Simulation summary

RbSrSb [P4/nmm] was studied in GGA-PBE, where its volume equals 47 Å3/atom.

CdClF [P4/nmm, #129] was studied in PBE0, where its volume equals 18 Å3/atom.

LuHf₂TaO₈ [P1, #1] was studied in r²SCAN, where its volume equals 11 Å3/atom.

Within r²SCAN+D4, As₃PTeS₄ [P2₁/m, #11] is found to have a volume of 27 Å3/atom.

KLi₂NbO₄ [I-42m, #121] was studied in r²SCANh, where its volume equals 13 Å3/atom.

FeGa₃O₆ [Cm, #8] was studied in r²SCAN, where its volume equals 11 Å3/atom.

LaMgAl [P-62m, #189] was studied in r²SCAN, where its volume equals 27 Å3/atom.

Within GGA-PBEsol, SrLaCu₄ [F-43m, #216] is found to have a volume of 18 Å3/atom.

Cs2KScBr6 [Fm-3m] was studied in r²SCAN, where its volume equals 38 Å3/atom.

KTh₂Se₆ [Immm, #71] was studied in r²SCAN+rVV10, where its volume equals 28 Å3/atom.

Within r²SCAN+rVV10, Cu₄NbS₄Cl [P2₁, #4] is found to have a volume of 19 Å3/atom.

Within r²SCAN, Ta₃WNi₄ [P4/mmm, #123] is found to have a volume of 14 Å3/atom.